First-principles data

PBEsol predicts that PtTe₅ (P2/m) (+3.38% shear strain between [010] and [100]) has a lowest optical phonon at the zone centre (negative if imaginary) of 52.50 cm⁻¹.